Simulation summary

crystal, system, theory, remark, spread (1 s.d.) of the shift in the centre of gravity of the O K-edge absorption among 26 sites [eV], "mean O K-edge XAS centroid shift for the 3 sites bonded to 1 Ga and 3 Zn, relative to the same atom in the defect-free structure [eV]", "O K-edge NEXAFS centroid shift from the defect-free reference at the same atom, averaged over 3 sites with 2 In, 1 Ga and 1 Zn nearest neighbors [eV]", "mean O K-edge XAS centroid shift for the 5 sites bonded to 1 In and 3 Zn, relative to the same atom in the defect-free structure [eV]"
amorphous indium gallium zinc oxide with an atomic ratio of In:Ga:Zn = 5:1:6, O atom (of those within 4 Å) whose 1s level changes most at an O vacancy (charge 0), r²SCAN with half a core hole, such values missed their lab check; a learned potential made the glass; some sites may ionize in a larger cell; some sites include a lasting rearrangement of the glass, 0.24, 0.00, -0.34, -0.11